First-principles data

Task: estimate the rev-vdW-DF2//r2SCAN+rVV10 result for the reaction O-H* + HfCpCl3 → O-HfCl3* + CpH (HfCpCl3 = trichloro(cyclopentadienyl)hafnium) at a full inhibitor layer of butanethiol (bound by BuSH + OH* → C4H9S* + H2O; 3.3 per nm²) on amorphous HfO2 surface bearing 6.7 OH groups per nm² (1.19 nm² cell) (remark: not checked against measurements; a surface atom is drawn up, over an unknown barrier; one patch of a glass that a learned potential made).
Answer: reaction energy from the separated reactants to the adsorbed products 0.39 eV

Task: estimate the RPBE//r2SCAN+rVV10 result for the reaction Ru(EtCp)2 → C14H17Ru* + H* (by C-H scission; Ru(EtCp)2 = bis(ethylcyclopentadienyl)ruthenium) on clean Cu(100) (1.01 nm² cell) (remark: r2SCAN+rVV10 missed its lab check on barriers).
Answer: transition-state energy relative to the separated reactants 2.23 eV

Q: What does optB88-vdW//r2SCAN+rVV10 give for bis(ethylcyclopentadienyl)ruthenium adsorbed on a full inhibitor layer of 3-hexyne (bound by hexyne + H* → C6H11*; 2.7 per nm²) on a-MoO3 with 4.1 OH/nm² (Mo native oxide model) (1.46 nm² cell) (remark: not checked against measurements; one patch of a glass that a learned potential made)?
A: The energy of molecular adsorption, with negative values meaning bound is -0.93 eV.

Q: What does r2SCAN+rVV10 give for MoF6 adsorbed on a full inhibitor layer of butylphosphonic acid (bound by BuPO3H2 → PC4H10O3* + ½ H2; 5.9 per nm²), less one molecule per cell, on clean Mo(110) (1.54 nm² cell) (remark: not checked against measurements; the adsorbed precursor is ionized, so this holds only at about one per cell; the reference layer relaxed to a lower form)?
A: The energy of molecular adsorption, with negative values meaning bound is -2.15 eV.